Simulation summary

Q: What does PBEsol ΔSCF on r²SCAN+rVV10 geometries give for a C atom (in C5H4; bonded to H and 2 C, and to Rh of the surface; one of 4 alike) of the adsorbed product of the step C5H5* → C5H4* + H* (earlier: Cp is adsorbed alone) on clean Rh(111) surface (coverage 1.01 per nm²) (remark: not checked against measurements; the product may have lower forms)?
A: The core-level C 1s binding-energy shift (relative to C bonded to H and 2 C in gaseous CpH, C-C 1.35 to 1.46 Å, after adding the adsorbate-free surface's work function) is -1.25 eV.

Q: What does optB88-vdW//rev-vdW-DF2 give for Al(C2H5)2 adsorbed on Al/Cu-terminated θ-CuAl2(101) (remark: the same calculation in rev-vdW-DF2 missed its lab check)?
A: The formation energy relative to Al(s), CH4(g) and H2(g) is 1.76 eV.

Task: estimate the r²SCAN result for ZrAl3 (zirconium trialuminide) [I4/mmm] (D023 structure, in tension along [100], other stresses relaxed) (remark: past the first instability in r2SCAN).
Answer: true tensile stress at 12.5% strain 19.0 GPa, true tensile stress at 15% strain 20.6 GPa, true tensile stress at 17.5% strain 21.6 GPa, true tensile stress at 20% strain 22.2 GPa and true tensile stress at 21.2% strain 22.2 GPa

Task: estimate the r²SCAN result for H on O's site in a stack of monoclinic HfO2(010) between TiN(001) electrodes with 7.5 more O per nm² (10.0 Å from the electrode's outer plane at interface 1, in the monoclinic HfO2, at a site bonded to 3 Hf, 9.4×10¹³ per cm²) (remark: one site in one model).
Answer: defect charge state in electronic equilibrium with the electrode 1 e, number of electrons transferred from the defect to the electrode (Bader) 0.34, Bader charge of the H atom -0.64 e and d(H–Hf), shortest bond of the H atom 2.110 Å